Computed values

Q: What does HISS give for La2Au6Tl [P-3m1, #164]?
A: The computed electronic band gap is 0.00 eV.